Computed values

## N-for-O substitution in the near-interface region of an a-Al2O3/bixbyite In2O3(001) stack, 2.5 Å into the bixbyite In2O3 from interface 1
r2SCAN meta-GGA results
remark: one site in one model; the same calculation in HSE06 missed its lab check
charge-transition level (+3/0) above the valence band edge of bixbyite In2O3: 0.73 eV
charge-transition level (0/-1) above the valence band edge of bixbyite In2O3: 1.16 eV